Simulation summary

PBE0-D3(BJ)//ωB97X-D3(BJ) predicts that the gas-phase dissociative electron attachment e⁻ + HNEtMe → NHEt⁻ + CH3 (parent molecule: ethylmethylamine) (remark: not checked against measurements) has a thermochemical threshold energy at 0 K of 2.92 eV.